Calculated properties

Within PBEsol, MgGeNP (P3m1) is found to have a Debye temperature from elastic wave velocities of 438.3 K. YIn₂N₃ (Immm) (using the YSc₂N₃ cell parameters) was studied in PBEsol, where its Debye temperature from elastic wave velocities equals 551.5 K. Within r²SCAN, wurtzite SiGe is found to have a Debye temperature from elastic wave velocities of 475.2 K. Within PET-OMat-S (machine-learned potential), Ga₅AlPAs₅ (Pm) is found to have a Debye temperature from elastic wave velocities of 339.8 K. Within PBEsol, VMn₂Sn (Fm-3m) (remark: doubtful) is found to have a Debye temperature from elastic wave velocities of 459.7 K. Within PBEsol, DyPtBi (F-43m) is found to have a Debye temperature from elastic wave velocities of 198.7 K. Cd₂AsI (R-3m) was studied in LDA, where its Debye temperature from elastic wave velocities equals 188.6 K. Within MACE-MPA-0 (machine-learned potential), MoTiCN (Pm) is found to have a Debye temperature from elastic wave velocities of 636.0 K. anatase IrO2 (I41/amd) was studied in MACE-MPA-0 (machine-learned potential), where its Debye temperature from elastic wave velocities equals 288.1 K. Within LDA, tetragonal TlTcO₄ is found to have a Debye temperature from elastic wave velocities of 182.0 K. Within PBE, wurtzite AlN (P63mc) is found to have a Debye temperature from elastic wave velocities of 928.7 K. In experiments on AlN (P63mc), the Debye temperature is 950 K (wurtzite, 0 K, calorimetric). fcc Co was studied in LDA, where its Debye temperature from elastic wave velocities equals 553.9 K. Experimentally, it has a Debye temperature of 410 K (cubic). Ga2ScAlO6 (R-3) was studied in PBEsol, where its Debye temperature from elastic wave velocities equals 683.5 K. Os₂FeSn (Fm-3m) was studied in PBEsol, where its Debye temperature from elastic wave velocities equals 335.9 K. Within PBEsol, Ag₂AlGaS₄ (I-4) is found to have a Debye temperature from elastic wave velocities of 269.9 K. GaIn₃PSb₂As (Pm) was studied in PET-OMat-S (machine-learned potential), where its Debye temperature from elastic wave velocities equals 235.3 K. Within PBE, LiZr₂NiIn (Cmmm) is found to have a Debye temperature from elastic wave velocities of 300.2 K. ZnHfP₂ (R3m) was studied in PBE, where its Debye temperature from elastic wave velocities equals 197.4 K. Within PBE, AlB2-type MgB₂ is found to have a Debye temperature from elastic wave velocities of 1025 K. As measured, it has a Debye temperature of 965 K (polycrystal, calorimetric). InGaSb₂ (Pmc2₁) was studied in PBE (remark: doubtful), where its Debye temperature from elastic wave velocities equals 209.6 K. In₂Ga₃P₅ (C2) was studied in SevenNet-l3i5 (machine-learned potential), where its Debye temperature from elastic wave velocities equals 344.1 K. hcp Sn was studied in SevenNet-0 (machine-learned potential), where its Debye temperature from elastic wave velocities equals 73.74 K. Measurements on Sn (phase not stated) find a Debye temperature of 200 K (low-temperature limit). Within PBE, GaAlN₂ (P3m1) is found to have a Debye temperature from elastic wave velocities of 727.2 K. ST12 Ge was studied in GFN1-xTB (tight binding), where its Debye temperature from elastic wave velocities equals 310.6 K. In experiments on Ge (Fd-3m), the Debye temperature is 374 K (pure).